We ran r2SCAN+rVV10//rev-vdW-DF2 on Ta(CH3O)3(NH)(ads) → Ta(CH3O)3N(ads) + H(ads) on ε-TaN(10-11) (N termination) (remark: this method puts whole depositions too far uphill) and found that its energy change of the surface reaction, each species adsorbed on its own is -0.90 eV.